First-principles data

We ran r2SCAN+rVV10 on GeH4 adsorbed on Mo(110)-(2×1)-O with 0.5 ML O in threefold hollows (adsorbed without dissociation, 0.89/nm²) (remark: not checked against measurements; at best metastable, as a reacted form is lower in r2SCAN+rVV10) and found that its E_ads (negative for stable adsorption) is -0.48 eV.

When CH3I adsorbed on N-terminated ε-TaN(10-11) is calculated with r2SCAN+rVV10//rev-vdW-DF2 (remark: the same calculation in rev-vdW-DF2 missed its lab check), the adsorption energy (negative values indicate binding) is -1.64 eV and the energy of formation from CH4(g), HI(g) and H2(g) is -0.91 eV.